Calculated properties

Rb2 Se4 Sn2 Sr1 (C2/m, #12), (100) face, 7.9 Å film by PET-MAD-S 1.6 (machine-learned potential) -> γ_surf 0.19 J/m^2
Al3 Fe4 Mn1 (P4/mmm, #123), (110) face, 6.0 Å film by PET-OMat-S (machine-learned potential) -> γ_surf 2.14 J/m^2
Co1 Ir2 Pt1 (R3m, #160), (11-20) face, 6.7 Å film by MACE-MPA-0 (machine-learned potential) -> γ_surf 2.46 J/m^2
Ra1 S3 Sr2 (P-3m1, #164), (10-10) face, 11.3 Å film by HSE06 -> γ_surf 1.06 J/m^2
O4 Ti1 W1 (P21212, #18), (100) face, 11.6 Å film by PBEsol -> γ_surf 1.32 J/m^2
Al1 Ga2 La4 (R-3m, #166), (10-11) face, 13.3 Å film by SOGGA (remark: doubtful: it includes the strain energy of another functional's geometry) -> γ_surf 1.01 J/m^2
CdSbO2Cl (P21/m), (110) surface, 6.6 Å film by LDA (remark: doubtful: it includes the strain energy of another functional's geometry) -> γ_surf 0.56 J/m^2
Ti4AlC2S (P-6m2), (11-20) surface, 7.8 Å film by r²SCAN -> γ_surf 2.41 J/m^2
Al1 B2 (P6/mmm, #191), (10-11) face, 10.2 Å film by HISS (remark: doubtful: it includes the strain energy of another functional's geometry) -> γ_surf 1.69 J/m^2
Ag1 S2 Sb1 (P2/c, #13), (001) face, 10.8 Å film by SCAN (remark: doubtful: it includes the strain energy of another functional's geometry) -> γ_surf 0.21 J/m^2
Hf3 N1 Si1 (Cmcm, #63), (110) face, 12.9 Å film by r²SCAN -> γ_surf 2.42 J/m^2
Ti4Co5Cu (P4/mmm), (110) surface, 8.4 Å film by r2SCAN+rVV10 (remark: doubtful: it includes the strain energy of another functional's geometry) -> γ_surf 2.30 J/m^2